The etch step (*Si)(*SiH)SiF2 + HCl(g) → (*SiH)SiClF2 + *SiH (HCl breaking the Si-Si back bond; once the site has reacted with 1 HF) on H-terminated Si(110) (one H per surface Si atom) (1.25 nm² slab model) was studied in r2SCAN+rVV10, where its change in the cell's outward dipole (at the transition state, from the surface before the step) equals -0.09 e Å, its Hirshfeld charge of the reacting Cl atom (at the transition state) equals 0.03 e, its Hirshfeld charge of the reacting H atom (at the transition state) equals 0.03 e and its change in the cell's outward dipole (with the products adsorbed, from the surface before the step) equals -0.17 e Å.
Within r2SCAN+rVV10, the etch step (*O)3SiF + HBr(g) → (*O)2SiBrF + *OH (HBr breaking the Si-O back bond) on amorphous SiO2 with 4.1 OH per nm² (at the Si that starts bonded to F at 1.56, O at 1.61, O at 1.62 and O at 1.63 Å, whose 1.63 Å bond breaks, 1.45 nm² cell) (remark: one patch of a glass that a learned potential made; one site of one small amorphous model; the surface is metastable, as it has a lower form) is found to have a change in the cell's outward dipole (with the products adsorbed, from the surface before the step) of -0.20 e Å.
The etch step (*N)3Si(NH2) + H2O(g) → (*N)3Si(OH) + NH3(g) (H2O replacing NH2) on β-Si3N4(10-10) with NH2 and NH coverages of 4.5 and 4.5 nm⁻² (1.32 nm² slab model) was studied in r2SCAN+rVV10, where its change in the cell's outward dipole (after the step, with any gaseous product gone, from the surface before the step) equals -0.04 e Å.
Within r2SCAN+rVV10, the etch step (*Ge)GeF3 + H2O(g) → *GeH + GeF3(OH)(g) (H2O breaking the last Ge-Ge back bond; once the site has reacted with 2 HF) on Ge(100)-(2×1), with one H on each dimer atom (1.28 nm² cell) (remark: may include the relief of strain in an etched pit) is found to have a change in the cell's outward dipole (after the step, with any gaseous product gone, from the surface before the step) of 0.38 e Å.